First-principles data

Compound & Space group & Method & C_abs/V of a small sphere in water (400–700 nm) [μm²/μm³] & C_abs/V of a small sphere in water (700–1350 nm) [μm²/μm³] \\
\hline
CaAg2 & No. 74 & r2SCAN meta-GGA & 32 & 5.8 \\
NiRu4Ga5 & No. 123 & r2SCAN meta-GGA & 19 & 8.8 \\
YbPdSb & Pnma & r2SCAN meta-GGA & 14 & 10 \\
SrPtAs & No. 194 & r2SCAN meta-GGA & 28 & 4.6 \\
Sr2Ni3CuSb4 & P-4m2 & r2SCAN meta-GGA & 20 & 9.7 \\
Rb2Tl2Te3 & C2/m & r2SCAN+rVV10 & 19 & 2.3 \\
Ag4Au3 & No. 12 & r2SCAN meta-GGA & 37 & 1.1 \\
PdAg2Au & No. 123 & r2SCAN meta-GGA & 23 & 5.5 \\
Nb6RhZn & I4/mmm & r2SCAN meta-GGA & 11 & 3.7 \\
Ba6Au5Bi & Immm & r2SCAN meta-GGA & 29 & 9.7 \\
ScZr3Nb & P-1 & r2SCAN meta-GGA & 13 & 4.1 \\
LaPt4Ga2Al & R-3m & r2SCAN meta-GGA & 23 & 3.4 \\
Sc6PtCu5 & No. 65 & r2SCAN meta-GGA & 28 & 8.1 \\
ScMgRh5P2 & P4/mmm & r2SCAN meta-GGA & 16 & 3.6 \\
VGa3 & No. 139 & r2SCAN meta-GGA & 6.4 & 2.0 \\
Ti2Ir3Al2 & No. 166 & r2SCAN meta-GGA & 9.0 & 3.4 \\